We ran DFT (r2SCAN) on calcite-type NiCO3 (-0.5% biaxial strain in the (0001) plane) and found that its calculated direct band gap is 3.015 eV.